Simulation summary

| Compound | Method | Remark | Energy of the substitutional Pb above the most stable state of Pb there [eV] | Energy of the pair of substitutional Pb and a vacancy on Rh sites above the most stable state of Pb there [eV] |
|---|---|---|---|---|
| lead diffusion in bulk face-centered cubic rhodium | DFT (PBEsol) | the same calculation in r2SCAN missed its lab check | 0.00 | 1.50 |